Crystal  System  Method  Remark  Result
Al-substituting Ni at the [001] symmetric tilt Σ5 (310) grain boundary in CsCl-type IrAl  on the most open Al site of the GB, 1 solute/0.85 nm²  r2SCAN  not checked against measurements  bulk-to-segregation-site energy difference for the solute, substitutional in bulk IrAl as reference (negative = exothermic segregation) 0.21 eV
Cu substituting for Ir at the coincidence interface of IrAl(110) with Ta-terminated WC-type TaN(0001)  one impurity atom per 1.14 nm², near-coincidence match of 9:16 surface cells, in-plane rotation 5.9°, misfit accommodated by straining TaN -0.4% and -4.2%  RPBE  not checked against measurements; an idealized interface, with no sites tried inside the TaN  solute binding energy at the most stable site relative to a substitutional site in bulk IrAl, negative if bound 0.04 eV